Crystal & Symmetry & Method & Theoretical E_g [eV] & measured \\
\hline
Bi2Te3 & Fdd2, orthorhombic & B1WC & 0.8 & Bi2Te3 (rhombohedral): band gap = 0.15 eV (approximate) \\